Simulation summary

Q: What does HISS give for interstitial H near SiO₂ on the (0001)/(000-1) faces of 4H-SiC, model 3 (4.7 Å into the 4H-SiC from interface 2, the C face, (000-1), of 4H-SiC against SiO2, bonded to 1 C at charge +1, bonded to 3 Si at charge -1) (remark: one site in one model; the same calculation in HSE06 missed its lab check)?
A: The +1/-1 CTL referenced to the 4H-SiC VBM is 2.17 eV.